{"formula": "zincblende Si0.5Ge0.5", "case": "S_Si, an ordered alloy, charge +1, spin 1/2, about Td symmetry, nucleus: Ge with 4 Si at 2.40 to 2.41 Å, 3.83 Å from the atom with the most spin, mean of 12 alike", "xc": "HSE06", "remark": "the isotropic part lacks core polarization", "principal ⁷³Ge hyperfine value (smallest in size) [MHz]": -7.06, "principal ⁷³Ge hyperfine value (middle in size) [MHz]": -7.35, "principal ⁷³Ge hyperfine value (largest in size) [MHz]": -8.19}